| crystal | space group | case | theory | remark | result |
|---|---|---|---|---|---|
| NbMoCo2Si2 | Pmn21 | - | r2SCAN meta-GGA | doubtful: the average over energy may be far from the value at the Fermi level itself, and can even change the other way | density of states within about 0.4 eV of the Fermi level 0.589 states/eV per atom |
| B20 PtAl | P213 | neutral aluminum-on-platinum antisite (AlPt), 32 atoms/cell | GGA-PBE | - | density of states within about 0.4 eV of the Fermi level 0.179 states/eV per atom |
| hexagonal Hf5GaSn3 | P63/mcm | titanium on the hafnium site (TiHf) (8-fold site), 1/20 substitution | DFT-LDA | - | density of states within about 0.4 eV of the Fermi level 0.569 states/eV per atom |
| rhombohedral Lu2FeAl3 | R-3m | - | GGA-PBE | - | density of states within about 0.4 eV of the Fermi level 0.795 states/eV per atom; spin polarisation near the Fermi level -20.13 %; largest spin moment on one atom 2.052 μB |
| monteponite (cadmium oxide) | - | indium on the cadmium site (InCd), In doping level: 25% | LAK | - | density of states within about 0.4 eV of the Fermi level 0.114 states/eV per atom |
| AgCuAs2Te2 | Pmn21 | - | rSCAN | - | density of states within about 0.4 eV of the Fermi level 0.226 states/eV per atom |
| monoclinic Bi4P4Te3S3 | P2/m | - | r2SCAN meta-GGA | - | density of states within about 0.4 eV of the Fermi level 0.372 states/eV per atom |
| AgCd | Pm-3m | neutral Cd vacancy, 32-atom cell | DFT-LDA | - | density of states within about 0.4 eV of the Fermi level 0.289 states/eV per atom |
| cubic Si4Sn3Ge | P-43m | neutral tin interstitial (Sn_i), 32 atoms/cell | GGA-PBEsol | - | density of states within about 0.4 eV of the Fermi level 0.294 states/eV per atom |
| monoclinic Ti2HfMoC4 | P2/m | - | GGA-PBE | - | density of states within about 0.4 eV of the Fermi level 0.357 states/eV per atom |
| trigonal Ga2AsSb | P3m1 | sulfur on the arsenic site (SAs), S doping level: 11.1% | DFT-LDA | - | density of states within about 0.4 eV of the Fermi level 0.140 states/eV per atom |
| trigonal CuSi2P3 | P3m1 | selenium on the phosphorus site (SeP) (next to 4 Si), 1/12 substitution | GGA-PBEsol | - | density of states within about 0.4 eV of the Fermi level 0.384 states/eV per atom |
| Pt3SSe5 | P3m1 | - | rev-vdW-DF2 | - | density of states within about 0.4 eV of the Fermi level 0.248 states/eV per atom |
| trigonal Hf2SSe2Te | P3m1 | bromine on the tellurium site (BrTe), Br doping level: 25% | r2SCAN+D3(BJ) | doubtful | density of states within about 0.4 eV of the Fermi level 0.189 states/eV per atom |
| LiAg7 | Fm-3m | Au substituting for Ag (next to 12 Ag), 1 in 28 | r2SCAN meta-GGA | - | density of states within about 0.4 eV of the Fermi level 0.273 states/eV per atom |
| hexagonal NbWS2Se2 | P-6m2 | neutral tungsten-on-niobium antisite (WNb), 24 atoms/cell | GGA-PBE | doubtful | density of states within about 0.4 eV of the Fermi level 0.317 states/eV per atom |
| hexagonal zirconium nitride | P63/mmc | phosphorus on the nitrogen site (PN), P doping level: 12.5% | DFT-LDA | - | density of states within about 0.4 eV of the Fermi level 0.287 states/eV per atom |
| hexagonal Mg2Sc | P63/mmc | cadmium on the magnesium site (CdMg), 1/16 substitution | r2SCAN meta-GGA | - | density of states within about 0.4 eV of the Fermi level 0.960 states/eV per atom |
| trigonal NbMoS2Se2 | P3m1 | - | rev-vdW-DF2 | - | density of states within about 0.4 eV of the Fermi level 0.431 states/eV per atom |
| tetragonal Ta3B2 | P4/mbm | neutral tantalum monovacancy (VTa) (12-fold site), 30 atoms/cell | r2SCAN meta-GGA | - | density of states within about 0.4 eV of the Fermi level 0.315 states/eV per atom |
| hexagonal Nb3AlC2 | P63/mmc | - | GGA-PBEsol | - | density of states within about 0.4 eV of the Fermi level 0.284 states/eV per atom |
| hexagonal Hf2Ta3NbN6 | P-6m2 | neutral niobium-on-hafnium antisite (NbHf), 48 atoms/cell | GGA-PBEsol | - | density of states within about 0.4 eV of the Fermi level 0.270 states/eV per atom |
| beta-tin Si | I41/amd | neutral Si vacancy, 32-atom cell | GFN1-xTB (tight binding) | doubtful: the k-mesh, or the interpolation on it, may be too coarse | density of states within about 0.4 eV of the Fermi level 0.523 states/eV per atom |
| cubic PtZn2 | Fm-3m | nickel on the platinum site (NiPt), 1/8 substitution | GGA-PBE | - | density of states within about 0.4 eV of the Fermi level 0.325 states/eV per atom |